PET-OMat-S (machine-learned potential) gives Cd₃HgTl₄Cl₄ in #121 (+2.4% biaxial strain in the (001) plane, other dimensions held) an energy difference ΔE with respect to the unstrained lattice of 3.782 meV atom⁻¹ and a mean in-plane stress σ∥ (positive = tensile) of 0.737 GPa.